| Crystal | Space group | Case | Theory | Electron work function [eV] | experiment |
|---|---|---|---|---|---|
| eta-Hf3N2 (0001) | - | - | r2SCAN | 4.6 | - |
| CaPdCu (201) | Pnma, no. 62 | - | r2SCAN | 3.2 | - |
| Ta4Nb4Ru | C2/m | (010) surface | r2SCAN | 4.6 | - |
| MgRhBi2 (0001) | P-3m1, no. 164 | - | r2SCAN | 3.5 | - |
| Zr6N | P-3m1 | (11-22) surface | r2SCAN | 3.1 | - |
| Mn4Co3 (001) | I4/mmm, no. 139 | - | r2SCAN | 3.9 | - |
| atokite (Pd3Sn) | - | (110) surface plane | PBEsol | 4.7 | - |
| CaNiGa4 (100) | Cmcm, no. 63 | NM calculation | r2SCAN | 4.0 | - |
| Nb5C2 (31-1) | C2/c, no. 15 | - | LDA | 3.5 | - |
| rock-salt ScS (210) | Fm-3m, no. 225 | - | r2SCAN | 2.6 | - |
| Zr6ON5 (131) | C2/m, no. 12 | - | r2SCAN | 2.1 | - |
| AgCu2SbS4 (102) | I-42m, no. 121 | - | r2SCAN | 5.6 | - |
| ScIrAl (112) | Pnma, no. 62 | - | r2SCAN | 3.9 | - |
| TaNiB (150) | Cmcm, no. 63 | NM calculation | r2SCAN | 4.7 | - |
| Zr2Ge (312) | I4/mcm, no. 140 | - | r2SCAN | 3.8 | - |
| CaMgPt2P2 (120) | Pmc21, no. 26 | - | r2SCAN | 4.1 | - |
| Zr2Pt (321) | I4/mcm, no. 140 | - | r2SCAN | 3.8 | - |
| FeB-type YPt | Pnma | (101) surface | r2SCAN | 2.7 | - |
| Ta7Mo5 (110) | P4/mmm, no. 123 | - | r2SCAN | 4.7 | - |
| TaWB (061) | Cmcm, no. 63 | - | r2SCAN | 4.8 | - |
| CaAcAl (11-24) | P63/mmc, no. 194 | - | r2SCAN | 3.0 | - |
| θ-Ni2Si | P63/mmc | (11-20) surface, no spin | r2SCAN | 5.1 | Ni2Si (Pnma): work function 4.94 eV |
| W2B (112) | I4/mcm, no. 140 | - | r2SCAN | 4.2 | - |
| Zr4AlN2 (10-11) | P63/mmc, no. 194 | - | r2SCAN | 3.6 | - |
| KAu3Sn3 (100) | Pmmn, no. 59 | - | r2SCAN | 3.9 | - |
| YTiSi (001) | P4/nmm, no. 129 | - | r2SCAN+rVV10 | 3.0 | - |
| Co4InGe6 | I-42m | (001) surface, no spin | r2SCAN | 4.9 | - |
| YCoAl2 (010) | Cmcm, no. 63 | NM calculation | r2SCAN+rVV10 | 2.7 | - |
| TaRhSi (013) | Pnma, no. 62 | - | r2SCAN+rVV10 | 4.5 | - |
| EuMg2Ag | Cmcm | (130) surface | r2SCAN | 3.3 | - |
| Ca3YIn4 (110) | P4/mmm, no. 123 | - | r2SCAN | 3.5 | - |
| ordered Cu3Sn0.5Ge0.5 (010) | Pmm2, no. 25 | - | r2SCAN | 4.5 | - |